Calculated properties

| Compound | Space group | Theory | Remark | MgCdS2–MgZnS2 mixing energy (Cm endmembers as reference) [meV per atom] |
|---|---|---|---|---|
| Mg4ZnCd3S8 (magnesium zinc cadmium sulfide) | P1 | vdW-DF-C09 | doubtful: it includes the strain energy of another functional's geometry | 1.662 |